At the HSE06 level, WMo2 in P-1 (+3% biaxial strain in the (010) plane) shows a mean atomic volume of 16.1 A^3/atom.
According to r2SCAN, tetragonal La5YIn2N2 in I4/mmm has a mean atomic volume of 26.4 A^3/atom.
At the PBEsol level, monoclinic LiSn2I5 in C2 (-1% uniaxial strain along [100]) shows a mean atomic volume of 37.7 A^3/atom.
According to LDA, trigonal CdTiTeO6 in P312 has a mean atomic volume of 11.8 A^3/atom.